CaGeN2 (I-42d); DD-RSH-CAM with spin-orbit coupling; calculated DD-RSH-CAM minimum direct gap minus fundamental gap 0.00 eV
monoclinic As2 I3 S3 Sb1 (No. 4); r2SCAN+D4; calculated smallest direct gap 1.99 eV
In(OH)F2 (Cc); r2SCAN+rVV10; ρ_calc 5.09 g cm⁻³; formation energy ΔE_cp relative to the most competing phases -13 meV per atom; cohesive energy (E_coh) 4.11 eV/atom
trigonal Bi1 F6 Pb1 Tl1 (No. 147); DFT (r2SCAN); formation energy -2.4 eV/atom
Co2O(PO4) (C2/c); r2SCAN+U; calculated smallest direct gap 1.27 eV
NbCo4Pt5 (Pmmm); DFT (r2SCAN); maximum local moment m_max 2.33 μB; magnetization 0.71 T; magnitude of the spin polarization at the Fermi level 60 %; energy advantage of parallel spin alignment over the best alternative arrangement 29 meV per magnetic atom
triclinic Fe5 Ge3 O12 (No. 1); r2SCAN+U (remark: the magnetic order is undecided); maximum local moment m_max 3.89 μB; magnetization 0.00 T; energy advantage of parallel spin alignment over the best alternative arrangement -65 meV per magnetic atom
triclinic O6 Sc1 V3 (No. 1); r2SCAN+U; magnetic moment per atom 0.0 Bohr magnetons per atom
BaCrO2 (P4/mmm); r2SCAN+U+rVV10; magnetic moment per atom 0.0 Bohr magnetons per atom
orthorhombic Ge1 Mg2 Se4 (No. 62); HSEsol; calculated smallest direct gap 2.54 eV; ρ_calc 4.43 g cm⁻³; formation energy ΔE_cp relative to the most competing phases -21 meV per atom; vs measured: band gap = 2.02 eV (orthorhombic, single crystal)
Ni3Si2O5(OH)4 (P31m); r2SCAN+U; formation energy -1.9 eV/atom
BeAl2S4 (Fd-3m); DFT (r2SCAN); ρ_calc 2.76 g cm⁻³; formation energy ΔE_cp relative to the most competing phases 22 meV per atom; cohesive energy (E_coh) 4.48 eV/atom